## AgLi2IrH6 (P-3m1, no. 164), -1% isotropic strain within the (0001) plane
AM05 results
theoretical Eg: 1.7 eV

## Si2GeSn (Pmm2)
TASK results
theoretical Eg: 0.6 eV

## CuMoSe4 (P-1, no. 2), ordered, space group P-1, 0% unlike pairs
HSE results
theoretical Eg: 0.0 eV

## IrSnTe (P21/c, no. 14)
r²SCAN results
theoretical Eg: 0.6 eV

## C11H20N2O3 (P1, no. 1), under 4 GPa
HSE06+D3(BJ) results
theoretical Eg: 6.4 eV

## Mo3Se2Te4 (P-6m2, no. 187)
HSE12 results
theoretical Eg: 0.8 eV

## S (P-1, no. 2), under 0.5 GPa
HSE12s results
theoretical Eg: 3.3 eV
experimental value: S (Fddd) at ambient pressure: band gap = 2.6 eV (300 K)

## PuPt2 (Fd-3m, no. 227)
HSE12 results
theoretical Eg: 0.0 eV
experimental value: band gap = 0 eV (MgCu2 type, metallic, no gap)

## IrAl8 (I4/mmm, no. 139), under biaxial strain of -2.25% in the (110) plane, other dimensions fixed
HISS results
theoretical Eg: 0.0 eV

## H-type La2Si2O7, -1.6% axial strain in the [010] direction
DD-RSH-CAM results
theoretical Eg: 8.7 eV

## Zr3PdNiCuAl3 (P-6, no. 174), +0.75% isotropic strain within the (11-20) plane
HSE results
theoretical Eg: 0.0 eV

## MgCdHg2Te4 (P3m1, no. 156)
TASK results
theoretical Eg: 0.7 eV